DFT results

Compound; Space group; Method; Mean atomic volume [Å3/atom]
V2TiSiC4; P3m1; HSE; 11.3
hexagonal Ba2NiCuAs2; P-6m2; PET-OMat-S (machine-learned potential); 25.0